Calculated properties

Within r²SCAN+rVV10//rev-vdW-DF2, the reaction Ru(cymene)(tmm)* → Ru(cyclo[C(CH(CH3)2)CHCHC(CH2)CHCH])(tmm)* + H* on Ru(0001) precovered with 1.9 tmm per nm² (1.59 nm² cell, cymene: p-cymene, tmm: trimethylenemethane) (remark: the same calculation in rev-vdW-DF2 missed its lab check on clean surfaces' barriers; the barrier may be too high, as the path starts above the reactants' lowest state) is found to have an intrinsic activation energy of the surface step, from the adsorbed reactant of 0.44 eV.

An unsupported (110) film with a thickness of 4.06 nm, made of AlSc [Pm-3m] (17-layer slab) was studied in RPBE on rescaled r²SCAN geometries (remark: this method missed its lab check on elements' work functions), where its WF equals 3.53 eV.

Within DD-PBE0 on HSE06 geometries, Zr_Si-F_O in quartz (SiO2) [P3_221] (charge 0, spin 1/2, about C1 symmetry, nucleus: Zr with 3 O at 1.92 to 1.95 Å and 1 F at 2.24 Å, part of the defect and with the most spin) (remark: hardly checked against measurements for such a metal; this charge is never the stable one; much of the isotropic part may be the PAW potential's error; the isotropic part is numerically unsure by about 3 MHz; the orbital term is left out, and may be large; the isotropic part lacks core polarization) is found to have an a_iso(⁹¹Zr) of -335 MHz.

Within HSE06 ΔSCF on r²SCAN geometries, an O atom (neighbours Ga at 1.92 Å (which has 5 O), Ga at 1.94 Å (3 O), Zn at 2.02 Å (4 O), Zn at 2.08 Å (5 O); 2.94 Å from the defect) at an O vacancy holding two H (charge 0; as two H on metals; the missing O was bonded to 2 Ga and 2 Zn; nearest metals Ga at 2.2 Å, Ga at 2.4 Å, Zn at 2.5 Å, Zn at 2.6 Å and Ga at 3.6 Å) in amorphous gallium-zinc oxide (2:1 Ga:Zn) (remark: not checked against measurements; a learned potential made the glass) is found to have an O 1s BE shift vs. mean O BE of the defect-free film of -0.07 eV.

gaseous AlMe2 (name: dimethylaluminium) was studied in binary-encounter-Bethe (BEB) theory on Hartree-Fock orbitals with an ωB97M-V threshold (remark: this method missed its lab check), where its maximum total electron ionization cross section σ_max equals 9.81 Å².

Potassium diffusing by the vacancy mechanism in TiB2 [P6/mmm] (at a Ti lattice site with a paired Ti vacancy, rich limits bounded by the pure elements or by spontaneously forming vacancies, no competing compounds included) was studied in optB86b-vdW on r²SCAN geometries (remark: the same calculation in r2SCAN missed its lab check; may not be converged with the cell's size; diffusion in real samples may be far faster), where its activation energy of diffusion with equilibrium vacancies, Ti-rich equals 10.54 eV and its activation energy of diffusion with equilibrium vacancies, B-rich equals 7.25 eV.

An O atom (bonded to 1 In and 3 Zn; 2.83 Å from the defect) at an O vacancy with one H 2.5 Å away (charge -1; as H on metal; the missing O was bonded to 2 In and 2 Zn; the metals nearest to the vacant site are In at 1.6 Å, In at 1.9 Å, In at 2.5 Å, Zn at 2.5 Å and Zn at 2.8 Å) in amorphous indium gallium zinc oxide with an atomic ratio of In:Ga:Zn = 5:1:6 was studied in HSE06 on r²SCAN geometries (remark: such values missed their lab check; a learned potential made the glass; it may ionize in a larger cell; metals trap two of the electrons, and in HSE06 such forms are almost never as stable as charge +1; includes a lasting rearrangement of the glass), where its C_Q (e²qQ/h) of ¹⁷O equals 1.60 MHz.

Within HSE06 on r²SCAN geometries, heavily doped InGaZnO4 (R3m) in which 1.4×10²¹ rhenium atoms per cm³ replace 11.1% of the indium atoms (crystalline, separate Ga and Zn layers, periodic dopants (q = 0), undoped r2SCAN cell, w/o SOC) (remark: not checked against measurements) is found to have a theoretical host Eg without dopants of 2.995 eV.

Si_Zr-Mg_Zr in baddeleyite (ZrO2) (charge -2, atom: Mg with 7 O at 2.01 to 2.43 Å and 1 Si at 2.87 Å, part of the defect) was studied in PBEsol ΔSCF on r²SCAN geometries (remark: such values missed their lab check, which had only other elements; the frozen core may make Mg's shifts 10 to 20% too large), where its Mg 2p binding energy minus that of magnesium substituting for zirconium in charge state -2 equals 0.02 eV.

An O atom (bonded to 1 Ge at 1.77 Å and 2 Hf at 2.24 to 2.40 Å; 3.7 Å from the defect's centre; 0.8 Å into the amorphous HfO2 from the interface) at a Ge dangling bond (backed by three Ge) with added F (charge 0; at the interface) in a stack of Ge(001) with an overlayer of HfO2 was studied in HSE06 ΔSCF (remark: atoms' shifts narrowly missed their lab check; one small model of the interface), where its O 1s CLS vs. the same atom with the defect absent equals -0.10 eV.

Within r2SCAN, Mg_Si-Be_Si in 4H-SiC (lowest-energy structure taken separately for each charge) (remark: the spin is unsure; not checked against measurements) is found to have a relaxation volume for q = -2, EF at the VBM of 6.3 Å³, a relaxation volume in charge state -2 with the Fermi level at the conduction band minimum of 5.6 Å³, a rate of change of the formation energy with equibiaxial tensile strain in (001), charge -2, Fermi level at the top of the valence band of -35 meV/%, a strain derivative of the defect formation energy for uniaxial stress along [100] (tensile strain positive), charge state -2, EF at the VBM, minimum over defect orientations of -74 meV/% and a maximum strain derivative of the defect formation energy over orientations, uniaxial tension along [100], charge state -2, Fermi level at the VBM of 84 meV/%.

Within optB86b-vdW, AbbA/CaaC/AccA-stacked 3-layer GaS (stacking order: bottom → top, anions: uppercase) (remark: not checked against measurements; this method probably binds layers somewhat too strongly) is found to have an interlayer binding energy per interface of 19.17 meV/Å^2.

Within PBEsol ΔSCF on r²SCAN+rVV10 geometries, a Cl atom (in Cl4Ta; bonded to Ta; one of 2 alike) of the adsorbed product of the step TaCl5 → TaCl4* + Cl* on bare Pt(111) (coverage 0.94 per nm²) (remark: not checked against measurements; the program warned about the relaxation's electronic state; the product may have lower forms) is found to have a ΔEB(Cl 2p3/2) + Φ(adsorbate-free surface), relative to the average over 5 Cl bonded to Ta in gaseous TaCl5 of -2.08 eV.

Within HSE06, Li_Mg-Ga_Mg in MgO (charge +1, spin 1/2, about Cs symmetry, nucleus: O with 6 Mg at 2.08 to 2.15 Å, 2.92 Å from the atom with the most spin, mean of 2 alike) (remark: HSE06, which gave the structure, may spread the hole too far) is found to have an isotropic part of the ¹⁷O hyperfine tensor of -2.69 MHz, a ¹⁷O anisotropic HFCC A_aniso (A∥ = A_iso + 2A_aniso) of -7.33 MHz, a quadrupolar coupling constant χ of oxygen-17 of -0.97 MHz, a ηQ of 0.32, a spin density integrated over the atom's Voronoi cell of 0.042 electrons and an atomic s spin population ρs (PAW sphere) of 0.001 electrons.

Within r2SCAN, an O atom (bonded to 1 In and 3 Zn; 3.28 Å from the defect) at interstitial H (charge -1; as H on metal; nearest metals Zn at 1.7 Å, Zn at 1.7 Å, Zn at 2.1 Å, In at 3.4 Å and Zn at 3.5 Å) in amorphous indium-zinc oxide (1:1 In:Zn) (remark: not checked against measurements; a learned potential made the glass; usually not the lowest form at this charge; includes a lasting rearrangement of the glass; without the cell's charged background, about 0.2 eV higher per unit of positive charge; with the core hole its sign may differ) is found to have an O 1s binding energy shift in the initial-state approximation, relative to the O mean in the pristine film of 0.54 eV and an initial-state ΔBE(O 1s) vs. the same atom without the defect of 0.20 eV.

K on Zn's site in wurtzite ZnO [P63mc] (charge -1) was studied in PBEsol, where its minimum principal value of the onsite force-constant tensor Φii of the potassium atom equals 6.8 eV/Å², its middle eigenvalue of the on-site force-constant matrix of K equals 7.0 eV/Å² and its largest eigenvalue of the on-site force-constant matrix of K equals 7.0 eV/Å².

Within rev-vdW-DF2, Al(N(CH3)2)F2* → AlF2* + N(CH3)2* on the Al-terminated Ni2Al3(10-11) surface (remark: this method puts whole depositions too far uphill) is found to have a reaction energy with each species adsorbed separately of 0.40 eV.

Within HISS, N on O's site in amorphous In-Ga oxide (In:Ga = 1:5) (mean over sites, Fermi level at the conduction band minimum, against ½N2 and ½O2) (remark: a learned potential made the glass; not checked against measurements, and a related check on crystals missed) is found to have an energy of formation for charge state +1 of 6.53 eV and an energy of formation for charge state -1 of 3.23 eV.

Within optB88-vdW//rev-vdW-DF2, the formation of CH2C(CH2)N* and CHC* from CH2C(CH2)NCHC* on the Si-terminated (111) face of NiSi2 precoated with silicon at 15.6 at./nm² (simulation cell of 1.15 nm² in the surface plane) (remark: the same calculation in rev-vdW-DF2 missed its lab check on clean surfaces' barriers; the barrier may be too high, as the path starts above the reactants' lowest state; the surface itself rearranges) is found to have a ΔΔE_TS (covered − clean, each vs. gas phase) of 0.31 eV.

Within r²SCAN-D4//ωB97X-D3(BJ), the gas-phase oxidative addition Pt(acac)2 + CH4 → PtH(acac)2(CH3) (acac: acetylacetonate) (remark: the same calculation in ωB97M-V missed its lab check on activation energies) is found to have a relative enthalpy ΔH of the singlet TS in step 2 of 2 at 298 K (separated reactants as zero) of 147.5 kJ/mol.

Within HSE06, H_i-Ta_Hf in m-HfO2 (charge -1, spin 1/2, about C1 symmetry, nucleus: O with 3 Hf at 2.08 to 2.24 Å, 1 H at 2.16 Å and 1 Ta at 2.17 Å, 2.17 Å from the atom with the most spin) is found to have a principal component of A(¹⁷O) with the smallest absolute value of -3.26 MHz, an oxygen-17 hyperfine interaction tensor eigenvalue with the middle absolute value of 5.60 MHz, a largest-magnitude principal value of the ¹⁷O hyperfine tensor of 7.37 MHz and a core spin-polarisation contribution to A_iso(¹⁷O) of 1.12 MHz.

Within HSE06 ΔSCF on r²SCAN+rVV10 geometries, a C atom (in C9H21O3Ti; bonded to 3 H and C; one of 6 alike) of the adsorbed product of the step O-H* + Ti(OiPr)4 → O-Ti(OiPr)3* + iPrOH on amorphous Ta2O5 with 4.7 OH per nm² (coverage 0.79 per nm²) (remark: not checked against measurements; one small patch, and a learned potential made the glass; the surface is metastable, as it has a lower form; the product may have lower forms) is found to have a core-level C 1s binding-energy shift (relative to C bonded to 3 H and C in gaseous Ti(OiPr)4) of -0.71 eV.

the reaction AlCpCl* → AlCl* + (Cp)* on Al/Cu-terminated θ-CuAl2(101) was studied in rev-vdW-DF2, where its transition-state Al–C bond length for the bond being broken equals 2.67 Å, its modulus of the imaginary harmonic frequency of the transition structure on a rigid slab equals 60 1/cm, its net Bader charge of the adsorbate at the transition state equals -0.28 e and its ZPE correction to the forward barrier equals -0.03 eV.

Within a mean-field microkinetic model on optB88-vdW//rev-vdW-DF2 (worse than guessing on published processes), thermal ALD of Cu on Cu(111) from Cu(hfac)2, then CH3CH2I, then H2 (doses: 10 Pa for 2 s then 100 Pa for 10 s then 100 Pa for 10 s, with 5 s purges, hfac: hexafluoroacetylacetonate) (remark: this model missed its lab check; the precursor already loosens a ligand as it lands; the model has no sink for the precursor's carbon, so any that stays limits growth; self-limited growth) is found to have a net Cu gain per ALD cycle at a substrate temperature of 400 °C of 1.4 atoms/nm².

Within rev-vdW-DF2, the band of the symmetric C-H stretch of CH3 bonded to N (one mode per cell) at the reacting site after the step SiMe3(NMe2) → SiMe3* + NMe2* on p(2×2) asymmetric-dimer phase of bare Ge(100) (lateral cell size 1.3 nm²) (remark: the product may have lower forms) is found to have an avg. bond length (stretching bonds) of 1.113 Å.

a free-standing (-111) film of 6 cation layers cut from monoclinic (P21/c) ZrO2 (bare, doped with 1 Be for Zr and 1 O vacancy per 44 Å² cell, dopants in the outermost cation layer) was studied in r²SCAN on r²SCAN+rVV10 geometries (remark: not checked against measurements), where its ΔE_sol per Be, B4 BeO → m-ZrO2 equals 1.067 eV per Be and its Δ(E_vac,near − E_vac,far) on doping (faces near to and far from the dopants) equals 0.26 eV.

Within r2SCAN, Ge_La-Ge_La in hexagonal La2O3 [P-3m1] (charge state -2, at the O site coordinated by 4 La at 2.37–2.45 Å) (remark: such values missed their lab check) is found to have an initial-state shift in O 1s core-electron binding energy (ΔCEBE) from its perfect-crystal value, for a single atom 3.5 Å from the defect center of 0.34 eV, an initial-state O 1s core-level binding-energy shift relative to the perfect crystal (single atom 3.9 Å from the defect center, lower value of the 2 inequivalent sites at that distance) of -0.67 eV, an initial-state O 1s core-level binding energy shift relative to the pristine crystal for an atom 3.9 Å from the defect center (higher value of 2 inequivalent site types at that distance) of 0.22 eV, an initial-state shift in O 1s core-electron binding energy (ΔCEBE) from its perfect-crystal value, for a single atom 4.4 Å from the defect center of -0.44 eV, an initial-state shift in O 1s core-electron binding energy (ΔCEBE) from its perfect-crystal value, for a single atom 4.6 Å from the defect center of 0.23 eV and an initial-state shift in O 1s core-electron binding energy (ΔCEBE) from its perfect-crystal value, for a single atom 4.9 Å from the defect center of -0.46 eV.

The etch step *AsH + HF(g) → F (on 1 Ga) + *AsH-H (HF splitting its H-F bond; once the site has reacted with 1 HF) on clean In0.5Ga0.5As(110) surface (periodic slab with a lateral area of 1.46 nm²) was studied in HSE06-D3(BJ)//r²SCAN+rVV10 (remark: not checked against measurements; other bonds change too; the alloy is an ordered stand-in), where its energy change for the same dissociation from isolated reactants to the lowest-energy product found, in any bonding arrangement equals -0.42 eV.

Within LAK on r²SCAN geometries, an O atom (bonded to 2 In and 2 Zn at 1.92 to 2.21 Å) in amorphous In-Ga-Zn oxide (In:Ga:Zn = 2:1:2) (defect-free, quenched sample 7) (remark: such values missed their lab check; a learned potential made the glass) is found to have a C_Q (e²qQ/h) of ¹⁷O of -2.91 MHz.

the Ir(111)/Pca2_1-Hf0.5Zr0.5O2(111)/Ir(111) junction in short circuit (6 cation planes thick, ordered alloy, fcc Ir strained to fit the film, abrupt single-domain model, polarization counted from cubic fluorite, with 1/2 O removed and 1/2 N added for each outermost cation at its top interface, polarized toward the top interface) was studied in LDA on r²SCAN+rVV10 geometries (remark: not checked against measurements), where its internal electric field along the film normal (positive along the polarization) equals -2.0 MV/cm.

The band of the Hf-Cl stretch of Cl bonded to Hf (the lower in wavenumber of 2 such; one mode per cell) at the reacting site after the step HfCl4 → HfCl3* + Cl* on adsorbate-free bixbyite-structure In2O3(111) (lateral cell size 1.8 nm²) was studied in r²SCAN+rVV10 (remark: the product may have lower forms), where its avg. bond length (stretching bonds) equals 2.364 Å and its Cartesian spring constant between the bonded atoms along the internuclear axis equals 11.2 eV/Å².

Within optB88-vdW//rev-vdW-DF2, Mo((CH3)3CN)2(N(CH3)2)2* → Mo((CH3)3CN)2(N(CH3)2)* + N(CH3)2* on Mo(110) with 5.7 CH3/nm² preadsorbed (simulation cell of 1.75 nm² in the surface plane) (remark: the same calculation in rev-vdW-DF2 missed its lab check on clean surfaces' barriers; the saddle has no imaginary mode on a rigid slab; getting through the layer probably has a higher barrier; it binds differently on the clean surface) is found to have a ΔΔE_TS (covered − clean, each vs. gas phase) of 3.46 eV.